Calculated properties

Formula	Symmetry	Method	Result	expt.
monoclinic SnPdTe3	No. 11	r²SCAN+rVV10	unscreened plasma frequency 2.65 eV; rms electron group velocity at E_F 4.66 ×10⁵ m/s; product of electrical resistivity ρ and carrier mean free path λ 35.2 ×10⁻¹⁶ Ω m²; ω_p,min 2.56 eV; highest plasma frequency ω_p in any direction 2.80 eV; resistivity–mean free path product along the best axis 32.3 ×10⁻¹⁶ Ω m²	-
K2F3	Imma	r²SCAN	average volume per atom 19.3 Å³/atom	-
tetragonal Pt4RhTi5	No. 123	r²SCAN	calculated SOC-corrected band gap 0.00 eV	-
monoclinic Ba4SbPCl2	No. 10	HSE06	calculated E_g^dir 1.34 eV; calculated SOC-corrected band gap 1.27 eV; calculated direct gap E_g,dir with spin-orbit coupling included 1.27 eV	-
monoclinic Pd6IrTa2	No. 12	r²SCAN	average net Bader charge per Ta atom 1.58 e; average net Bader charge per Ir atom -0.81 e; average net Bader charge per Pd atom -0.39 e	-
γ-FeLiO2	-	r²SCAN+U shifted to the HSE06 gap	long-wavelength index of refraction 2.17; optical dielectric constant 4.72; n(589 nm) 2.28; long-wavelength Δn 0.099; birefringence (λ = 589 nm) 0.130; reciprocal dispersive power 15	FeLiO2 (phase not stated): refractive index 2.14 (at 589 nm)
rhombohedral SmNd3Rb4Se8	No. 166	r²SCAN+rVV10 shifted to the HSE06 gap	long-wavelength index of refraction 2.28; optical dielectric constant 5.20; n(589 nm) 2.44; long-wavelength Δn 0.124; birefringence (λ = 589 nm) 0.175; direct absorption edge (α = 1 μm⁻¹) 3.19 eV	-
USCl9	P212121	r²SCAN+rVV10	⟨V_Bader⟩(U) 17.2 Å3; ⟨V_Bader⟩(S) 13.8 Å3; ⟨V_Bader⟩(Cl) 30.7 Å3	-